{"compound": "Ga4CdSb4S", "space_group": "Cm, No. 8", "method": "r²SCAN+rVV10", "bulk modulus [GPa]": 56}
{"compound": "ScSbS3", "space_group": "P21/m", "method": "DFT (r2SCAN)", "volume [Å³ per atom]": 24.2}
{"compound": "(210) RhNiB surface", "space_group": "Pnma, No. 62", "system": "non-spin-polarized", "method": "DFT (r2SCAN)", "work function [eV]": 5.14}
{"compound": "Ga2Mg2Se4S", "space_group": "P-3m1, No. 164", "method": "rev-vdW-DF2", "net moment [μB per atom]": 0.00}